Simulation summary

1. InGaZnO$_4$ with an amorphous structure, O atom (bonded to 1 Ga and 3 Zn; 3.43 Å from the defect) at interstitial H (charge -1; as H on metal; nearest metals Zn at 1.7 Å, Zn at 1.8 Å, In at 2.2 Å, Zn at 2.5 Å and In at 3.2 Å): r2SCAN (remark: such values missed their lab check; a learned potential made the glass; usually not the lowest form at this charge) nuclear quadrupole coupling constant C_Q of ¹⁷O -2.29 MHz, EFG tensor asymmetry 0.62